Computed values

According to r²SCAN, the (132) surface of Cu2AuZn3 [Immm] has a workfunction of 4.8 eV.

At the r²SCAN level, a (10-12) slab of Ta2SiC [No. 194] shows a workfunction of 4.0 eV.

At the r²SCAN level, a (10-11) slab of Co5Si [No. 194] shows a workfunction of 4.7 eV.

According to r²SCAN, a (110) slab of Sn2Fe4B [No. 140] has a workfunction of 4.7 eV.

At the r²SCAN level, a (01-12) slab of GaCr3W2 [No. 164] shows a workfunction of 4.8 eV.

At the r²SCAN level, the (10-13) surface of LaRuInH2 [P63/mmc] shows a workfunction of 3.1 eV.

At the r²SCAN level, a (10-14) slab of HfSc2N [No. 166] shows a workfunction of 3.5 eV.

At the r²SCAN level, a (111) slab of B2 PdSc shows a workfunction of 3.4 eV.

According to r²SCAN, a (312) slab of Sn2Rh [No. 140] has a workfunction of 4.4 eV.

According to r²SCAN, a (010) slab of SnPtTe [No. 29] has a workfunction of 5.0 eV.

According to r²SCAN, a (211) slab of Cu3Au-type Pt3Hf has a workfunction of 4.8 eV.

At the r²SCAN level, a (110) slab of Au4CuK [No. 65] shows a workfunction of 3.0 eV.

At the r²SCAN+rVV10 level, a (001) slab of SnLa3CsTe3 [No. 10] shows a workfunction of 0.8 eV.

At the r²SCAN level, the (100) surface of Ti5Si4 [P41212] shows a workfunction of 4.2 eV.

According to r²SCAN, a (100) slab of TaScC [No. 216] has a workfunction of 3.2 eV.

At the r²SCAN+rVV10 level, a (0001) slab of CsC6 [No. 166] shows a workfunction of 2.2 eV.

According to r²SCAN, a (110) slab of AlGaZrSi [No. 119] has a workfunction of 4.0 eV.

According to r²SCAN, a (100) slab of RhLa3C4 [No. 12] has a workfunction of 2.5 eV.

According to r²SCAN, a (11-22) slab of Tl2Pt [No. 194] has a workfunction of 3.5 eV.

According to r²SCAN+rVV10, a (10-12) slab of CoTh [No. 194] (without spin polarization) has a workfunction of 3.5 eV.

At the r²SCAN level, a (112) slab of SnPt5Si [No. 123] shows a workfunction of 5.2 eV.

According to r²SCAN, a (001) slab of AlPd4 [No. 87] has a workfunction of 4.7 eV.

According to r²SCAN, a (310) slab of Al9Mn3Y2 [No. 63] has a workfunction of 3.6 eV.

At the r²SCAN level, a (100) slab of C15 Al2La shows a workfunction of 3.1 eV.

At the GGA-PBEsol level, a (001) slab of GaHf [No. 63] shows a workfunction of 4.3 eV.

At the r²SCAN level, the (11-20) surface of LaTiGe3 [P63/mmc] shows a workfunction of 4.2 eV.

At the r²SCAN level, the (112) surface of TbCu2Si2 [I4/mmm] shows a workfunction of 4.4 eV.

At the r²SCAN level, a (112) slab of Fe5TiSi2 [No. 123] shows a workfunction of 4.5 eV.

At the r²SCAN level, a (0001) slab of Hf3Li2N4 [No. 194] shows a workfunction of 2.6 eV.

At the r²SCAN level, the (11-1) surface of Sc8C5 [C2/m] shows a workfunction of 3.2 eV.

According to r²SCAN, a (112) slab of AuW2Ti [No. 131] has a workfunction of 4.3 eV.

At the r²SCAN level, a (210) slab of Co5Hf [No. 216] shows a workfunction of 4.1 eV.